{"compound": "VNbC2", "space_group": "R-3m, #166", "method": "DFT (r2SCAN)", "basal-plane ρλ [10⁻¹⁶ Ω m²]": 8.618, "ρλ along the c-axis [10⁻¹⁶ Ω m²]": 11.12}
{"compound": "Au2PdSn", "space_group": "I-4m2, #119", "method": "DFT (r2SCAN)", "basal-plane ρλ [10⁻¹⁶ Ω m²]": 9.643, "ρλ along the c-axis [10⁻¹⁶ Ω m²]": 11.98}
{"compound": "MgCu2Al3", "space_group": "P4/mmm, #123", "method": "DFT (PBEsol)", "basal-plane ρλ [10⁻¹⁶ Ω m²]": 8.612, "ρλ along the c-axis [10⁻¹⁶ Ω m²]": 10.98, "Poisson's ratio (Hill)": 0.259, "polycrystalline longitudinal elastic wave velocity v_l [km s⁻¹]": 6.122, "transverse wave speed c_T in a polycrystalline solid [km s⁻¹]": 3.494, "Debye temperature (elastic) [K]": 470.6}
{"compound": "Zr2InN", "space_group": "R-3m, #166", "system": "fixed Ti2InN cell", "method": "DFT (r2SCAN)", "basal-plane ρλ [10⁻¹⁶ Ω m²]": 16.66, "ρλ along the c-axis [10⁻¹⁶ Ω m²]": 18.30}
{"compound": "Zr2SbS", "space_group": "R3m, #160", "method": "DFT (r2SCAN)", "basal-plane ρλ [10⁻¹⁶ Ω m²]": 13.38, "ρλ along the c-axis [10⁻¹⁶ Ω m²]": 12.99}
{"compound": "SrHfPt", "space_group": "P4/nmm, #129", "method": "DFT (PBEsol)", "basal-plane ρλ [10⁻¹⁶ Ω m²]": 12.13, "ρλ along the c-axis [10⁻¹⁶ Ω m²]": 93.14, "Poisson's ratio (Hill)": 0.311, "polycrystalline longitudinal elastic wave velocity v_l [km s⁻¹]": 3.147, "transverse wave speed c_T in a polycrystalline solid [km s⁻¹]": 1.647, "Debye temperature (elastic) [K]": 184.3}
{"compound": "Hf4CoSi", "space_group": "I422, #97", "method": "DFT (PBEsol)", "basal-plane ρλ [10⁻¹⁶ Ω m²]": 28.01, "ρλ along the c-axis [10⁻¹⁶ Ω m²]": 9.389, "Poisson's ratio (Hill)": 0.370, "polycrystalline longitudinal elastic wave velocity v_l [km s⁻¹]": 3.961, "transverse wave speed c_T in a polycrystalline solid [km s⁻¹]": 1.802, "Debye temperature (elastic) [K]": 232.2}
{"compound": "IrCu", "space_group": "R-3m, #166", "method": "optB88-vdW", "basal-plane ρλ [10⁻¹⁶ Ω m²]": 5.137, "ρλ along the c-axis [10⁻¹⁶ Ω m²]": 6.495}